1. RbCuMnS2 in I-4m2, (100)-plane biaxial strain: +1%: GGA-PBEsol c lattice constant 13.56 Å, ρ 4.345 g/cm³, mean nearest-neighbour (NN) spacing 2.570 Å, shortest center-to-vertex distance in the Cu coordination polyhedron 2.355 Å, distance from copper to the furthest atom in its first coordination sphere 2.367 Å, out-of-plane strain ε_⊥ for the (100) orientation -0.471 %
2. HgCl in I4/mmm: r2SCAN+D3(BJ) c lattice constant 11.04 Å, ρ 7.193 g/cm³, mean nearest-neighbour (NN) spacing 2.458 Å, shortest center-to-vertex distance in the Hg coordination polyhedron 2.458 Å, distance from mercury to the furthest atom in its first coordination sphere 2.570 Å; vs experiment: a = 4.479, c = 10.905 Å (calomel), density = 7.15 g/cm³ (298 K)
3. hexagonal MoP, (10-10)-plane biaxial strain: -1%: GGA-PBE c lattice constant 3.163 Å, ρ 7.337 g/cm³, mean nearest-neighbour (NN) spacing 2.446 Å, shortest center-to-vertex distance in the Mo coordination polyhedron 2.446 Å, distance from molybdenum to the furthest atom in its first coordination sphere 2.454 Å, out-of-plane strain ε_⊥ for the (10-10) orientation 0.825 %; vs experiment: unstrained MoP (P-6m2): density = 7.2 g/cm³ (X-ray); unstrained MoP (WC type, P-6m2): a = 3.23, c = 3.2 Å
4. ordered Ga0.5Al0.5P in P-4m2, -1.5% axial strain in the [100] direction: GGA-PBE c lattice constant 5.538 Å, ρ 3.179 g/cm³, mean nearest-neighbour (NN) spacing 2.374 Å, shortest center-to-vertex distance in the Ga coordination polyhedron 2.377 Å, distance from gallium to the furthest atom in its first coordination sphere 2.387 Å